Calculated properties

LaP5 (001) [#11], La termination above 2 P, from the bulk band edges by HSE06 -> electron affinity 3.10 eV